First-principles data

We ran HSE on a S–Pt defect pair (S$_{\mathrm{Si}}$–Pt$_{\mathrm{Si}}$) in diamond cubic silicon (charge +1, spin 1/2, about C1 symmetry, nucleus: Si with 1 Pt at 2.33 Å and 3 Si at 2.34 to 2.41 Å, 2.33 Å from the atom with the most spin) and found that its net spin within the atom's Voronoi cell is 0.077 electrons, its N$_s$↑ − N$_s$↓ in the atom's PAW sphere is 0.004 electrons, its site-projected net spin of p character (PAW sphere) is 0.020 electrons and its integrated d spin density inside the atomic PAW sphere is 0.004 electrons.
We ran DD-PBE0 on HSE06 geometries on a Si–Sc defect pair (Si$_{\mathrm{Hf}}$–Sc$_{\mathrm{Hf}}$) in monoclinic hafnium oxide (charge 0, spin 1/2, about C1 symmetry, nucleus: Hf with 7 O at 2.05 to 2.24 Å, 3.1 Å from the atom with the most spin) (remark: a lower, rearranged state exists) and found that its net spin within the atom's Voronoi cell is -0.004 electrons.